Simulation summary

RuAl in Pm-3m, free-standing 1.04 nm thick (100) film, 7 atomic layers, both faces Al-terminated, with 5.6 Cl atoms/nm² adsorbed in an ordered layer on the top face by r2SCAN (remark: not checked against measurements) => chlorine adsorption energy ΔE_ads per adatom (referenced to ½ Cl₂, negative if favorable, without zero-point correction) -2.53 eV
Al3Sc in Pm-3m, free-standing 1.18 nm thick (111) film, 5 atomic layers, with 3.5 Cl atoms/nm² adsorbed in an ordered layer on the top face by RPBE on rescaled r2SCAN geometries (remark: not checked against measurements) => chlorine adsorption energy ΔE_ads per adatom (referenced to ½ Cl₂, negative if favorable, without zero-point correction) -2.17 eV